Simulation summary

Compound	System	Method	Remark	Net Rh growth per cycle (400 °C) [atoms/nm²]
thermal ALD of Rh on Rh(111) from Rh(MeCp)(chd), then HI, then H2	doses: 10 Pa for 2 s then 100 Pa for 10 s then 100 Pa for 10 s, with 5 s purges, chd: 1,3-cyclohexadiene	a mean-field microkinetic model on r²SCAN+rVV10//rev-vdW-DF2 (worse than guessing on published processes)	this model missed its lab check; the model has no sink for the precursor's carbon, so any that stays limits growth; the slab's lower magnetic state isn't used; self-limited growth	2.1